Simulation summary

fluorinated m-HfO<sub>2</sub>(-111) slab with 18.3 F atoms per nm² of surface, F atom (bonded to C; one of 2 alike) of intact adsorbed CHF3, coverage 0.76 × 10¹⁴ cm⁻² by r2SCAN ΔSCF on r2SCAN+rVV10 geometries (remark: its lab check passed, but had no case like this; the surface is metastable, as it has a lower form) => F 1s BE (vs. E<sub>vac</sub> of the adsorbate-free surface, one-point calibration to experiment) 694.41 eV